a free-standing (111) film of 5 cation layers cut from rhombohedral (R3) HfO2, indexed on a 5.1 × 5.1 × 5.1 Å cell, with 2 H2O taken up on each face per 44 Å² cell, faces named by its polarization as cut by r²SCAN+rVV10 (remark: not checked against measurements; the film left that phase as it relaxed, and what it became depends on the search) → mean cation Bader charge Q$_B$ in cation layer 1 from the positively polarised surface 2.66 e, mean cation Bader charge Q$_B$ in cation layer 2 from the positively polarised surface 2.66 e, mean cation Bader charge Q$_B$ in cation layer 3 from the positively polarised surface 2.66 e, mean cation Bader charge Q$_B$ in cation layer 4 from the positively polarised surface 2.66 e, mean cation Bader charge Q$_B$ in cation layer 5 from the positively polarised surface 2.66 e
antipolar Pbca Hf$_{0.5}$Zr$_{0.5}$O$_2$ (100) slab in vacuum (6 cation layers), -3% equibiaxial strain, adsorbate-free, plane-by-plane Hf/Zr alternation, hkl relative to a 10.0 × 5.2 × 5.1 Å cell by r²SCAN+rVV10 (remark: not checked against measurements; it may have no barrier to the lower form; only metastable) → average Bader charge on the cations of cation plane 1, counting inwards from the surface (mean of the two sides) 2.59 e, average Bader charge on the cations of cation plane 2, counting inwards from the surface (mean of the two sides) 2.65 e, average Bader charge on the cations of cation plane 3, counting inwards from the surface (mean of the two sides) 2.66 e